First-principles data

| crystal | space group | system | functional | density of states within about 0.2 eV of the Fermi energy [states/eV per atom] |
|---|---|---|---|---|
| TaPt8(001) surface | I4/mmm | 7.8 Å thick film | SG4 | 1.077 |